Calculated properties

LiInO2 (space group I41/amd), -2.4% biaxial strain in the (001) plane
functional: PBE+D3
strain energy per atom: 9.429 meV per atom
⟨σ$_∥$⟩ (tension positive): -5.627 GPa

Ba2SnTiO6 (space group Amm2), +3% uniaxial strain along [010], other dimensions held
functional: PBEsol
remark: doubtful
strain energy per atom: 8.461 meV per atom

titanium orthosilicate (space group Cmmm, No. 65), -0.75% uniaxial strain along [100]
functional: rigid-ion Morse (force field)
strain energy per atom: 0.554 meV per atom
σ$_{uniaxial}$ (tensile > 0): -2.551 GPa

MgZnO2 (space group R-3m), -2.25% uniaxial strain along [0001]
functional: rigid-ion Morse (force field)
strain energy per atom: 4.124 meV per atom
σ$_{uniaxial}$ (tensile > 0): -6.232 GPa

ZrTiSi4 (space group F222), +1.5% shear strain between [100] and [010]
functional: PET-MAD-S 1.6 (machine-learned potential)
strain energy per atom: 0.683 meV per atom
τ: 0.994 GPa

ordered Cd$_{0.25}$Zn$_{0.75}$S$_{0.75}$Se$_{0.25}$ (space group P3m1, No. 156), +1.5% biaxial strain in the (0001) plane
functional: PBEsol
strain energy per atom: 3.410 meV per atom
⟨σ$_∥$⟩ (tension positive): 1.855 GPa

beta-cobalt monoaluminide, -0.5% biaxial strain in the (001) plane
functional: EAM (force field)
strain energy per atom: 0.075 meV per atom
⟨σ$_∥$⟩ (tension positive): -0.156 GPa

InH$_2$F (space group P4/mmm, No. 123), -1.5% biaxial strain in the (001) plane, other dimensions held
functional: PET-MAD-S 1.6 (machine-learned potential)
strain energy per atom: 3.398 meV per atom
⟨σ$_∥$⟩ (tension positive): -2.528 GPa

rhombohedral perovskite lanthanum aluminum oxide, +3% biaxial strain in the (11-20) plane, other dimensions held
functional: PET-OMat-S (machine-learned potential)
strain energy per atom: 25.16 meV per atom
⟨σ$_∥$⟩ (tension positive): 11.38 GPa

ordered MoS$_{1.5}$Te$_{0.5}$ (space group P3m1, No. 156), -4.5% biaxial strain in the (0001) plane
functional: PET-OMat-S+D3(BJ) (machine-learned potential)
strain energy per atom: 56.52 meV per atom
⟨σ$_∥$⟩ (tension positive): -11.54 GPa

wurtzite aluminium nitride (space group P6$_3$mc, No. 186), +1% biaxial strain in the (10-10) plane, other dimensions held
functional: MACE-MPA-0 (machine-learned potential)
strain energy per atom: 2.665 meV per atom
⟨σ$_∥$⟩ (tension positive): 3.979 GPa

delafossite AgTaN$_2$, +1% biaxial strain in the (11-20) plane
functional: PET-MAD-S 1.6 (machine-learned potential)
strain energy per atom: 3.360 meV per atom
⟨σ$_∥$⟩ (tension positive): 3.950 GPa

ordered In$_{0.25}$Ga$_{0.625}$Al$_{0.125}$P (space group P3m1, No. 156), +1% uniaxial strain along [1-100]
functional: PET-OMAD-S (machine-learned potential)
strain energy per atom: 0.679 meV per atom
σ$_{uniaxial}$ (tensile > 0): 1.022 GPa

Ga4AlP4As (space group Imm2), +1.6% biaxial strain in the (001) plane
functional: GFN1-xTB (tight binding)
strain energy per atom: 3.427 meV per atom
⟨σ$_∥$⟩ (tension positive): 1.507 GPa

ordered Ba$_{0.75}$Sr$_{0.25}$Si$_2$ (space group R32, No. 155), +0.8% biaxial strain in the (11-20) plane
functional: PBEsol
strain energy per atom: 1.160 meV per atom
⟨σ$_∥$⟩ (tension positive): 0.988 GPa

Ga$_3$Al$_3$N$_5$As (space group Cm, No. 8), -1% biaxial strain in the (010) plane
functional: PET-OMat-S (machine-learned potential)
strain energy per atom: 2.361 meV per atom
⟨σ$_∥$⟩ (tension positive): -2.899 GPa